DFT results

PBE run on monoclinic La2GeSiO7 (Cm, no. 8) finished: bulk elastic modulus = 105 GPa
PBE run on Sn2GeSiO8 (Cmmm) finished: bulk elastic modulus = 204 GPa